crystal; space group; method; remark; mixing energy relative to YScSe2 and YScS2 in the R3m structure [meV atom⁻¹]
Y2Sc2Se3S; Pm, monoclinic; DFT-LDA; doubtful: it includes the strain energy of another functional's geometry; -17.34